Simulation summary

cesium potassium cadmium chloride (Cs$_{3}$KCdCl$_{6}$) in R-3c, rhombohedral by HSE06 → calculated E$_{g}$ (direct) 5.69 eV, calculated E$_{g}$^SOC 5.58 eV
Cu2K2Se4U in C2/m, #12 by HSE06 → calculated E$_{g}$ (direct) 1.69 eV
Ba4Pt3O9 in P1 by HSE06 → calculated E$_{g}$ (direct) 3.42 eV, calculated E$_{g}$^SOC 3.21 eV, calculated direct gap E$_{g}$,dir with spin-orbit coupling included 3.31 eV
O3 Rb3 Se1 V1 in R3c, rhombohedral by HSE06 → calculated E$_{g}$ (direct) 4.23 eV, calculated E$_{g}$^SOC 4.15 eV
Ce1 P1 S1 in Pnma, orthorhombic by HSE06 → calculated E$_{g}$ (direct) 1.27 eV
As1 Cl6 Cu1 Tl1 in C2, monoclinic by r2SCAN+rVV10 → calculated E$_{g}$ (direct) 0.89 eV, calculated E$_{g}$^SOC 0.78 eV
cesium strontium calcium bromide (Cs$_{2}$SrCaBr$_{6}$) in Fm-3m, cubic by HSE06 → calculated E$_{g}$ (direct) 5.56 eV, calculated E$_{g}$^SOC 5.46 eV
KLi2As in Pmmn by GW (G₀W₀@r2SCAN) → calculated E$_{g}$ (direct) 1.91 eV, quasi-particle pole strength at the valence band top 0.75, quasiparticle residue at the bottom of the conduction band 0.79, calculated E$_{g}$^SOC 1.90 eV, calculated direct gap E$_{g}$,dir with spin-orbit coupling included 1.90 eV